Calculated properties

| formula | system | functional | result |
|---|---|---|---|
| F–Cu pair (neutral atoms, isolated) | spin treatment: unrestricted, state: lowest found | scalar-relativistic r²SCAN | expectation value of S² (1 Å apart) 0.00; expectation value of S² (1.1 Å apart) 0.00; expectation value of S² (1.2 Å apart) 0.00; expectation value of S² (1.3 Å apart) 0.00; expectation value of S² (1.4 Å apart) 0.00; expectation value of S² (1.5 Å apart) 0.00 |
| Cu–Ag pair (neutral atoms, isolated) | spin treatment: unrestricted, state: lowest found | scalar-relativistic r²SCAN | expectation value of S² (0.7 Å apart) 0.00; expectation value of S² (0.8 Å apart) 0.00; expectation value of S² (0.9 Å apart) 0.00; expectation value of S² (1 Å apart) 2.01; expectation value of S² (1.1 Å apart) 0.00; expectation value of S² (1.2 Å apart) 0.00 |
| Kr–La pair (neutral atoms, isolated) | spin treatment: unrestricted, state: lowest found | scalar-relativistic r²SCAN | expectation value of S² (1.4 Å apart) 3.76; expectation value of S² (1.5 Å apart) 3.76; expectation value of S² (1.6 Å apart) 3.76; expectation value of S² (1.8 Å apart) 0.76; expectation value of S² (2 Å apart) 0.77; expectation value of S² (2.2 Å apart) 0.79 |
| an isolated pair of neutral Na and Os atoms | lowest electronic state found, spin-unrestricted | scalar-relativistic r²SCAN | expectation value of S² (0.25 Å apart) 0.76; expectation value of S² (0.3 Å apart) 0.76; expectation value of S² (0.35 Å apart) 0.76; expectation value of S² (0.4 Å apart) 0.76; expectation value of S² (0.45 Å apart) 0.76; expectation value of S² (0.5 Å apart) 0.78 |
| an isolated pair of neutral H and Te atoms | lowest electronic state found, spin-unrestricted | scalar-relativistic r²SCAN | expectation value of S² (0.25 Å apart) 0.76; expectation value of S² (0.3 Å apart) 0.76; expectation value of S² (0.35 Å apart) 0.76; expectation value of S² (0.4 Å apart) 0.76; expectation value of S² (0.45 Å apart) 0.76; expectation value of S² (0.5 Å apart) 0.76 |
| Re–Pb pair (neutral atoms, isolated) | spin treatment: unrestricted, state: lowest found | scalar-relativistic r²SCAN | expectation value of S² (1.6 Å apart) 1.03; expectation value of S² (1.8 Å apart) 3.82; expectation value of S² (2 Å apart) 3.85; expectation value of S² (2.2 Å apart) 4.03; expectation value of S² (2.4 Å apart) 4.38 |
| Ca–Mo pair (neutral atoms, isolated) | spin treatment: unrestricted, state: lowest found | scalar-relativistic r²SCAN | expectation value of S² (0.6 Å apart) 0.00; expectation value of S² (0.7 Å apart) 0.00; expectation value of S² (0.8 Å apart) 0.00; expectation value of S² (0.9 Å apart) 0.00; expectation value of S² (1 Å apart) 2.01; expectation value of S² (1.1 Å apart) 2.00 |
| K–Xe pair (neutral atoms, isolated) | spin treatment: unrestricted, state: lowest found | scalar-relativistic r²SCAN | expectation value of S² (0.6 Å apart) 0.76; expectation value of S² (0.7 Å apart) 0.75; expectation value of S² (0.8 Å apart) 0.75; expectation value of S² (0.9 Å apart) 0.75; expectation value of S² (1 Å apart) 0.75; expectation value of S² (1.1 Å apart) 3.76 |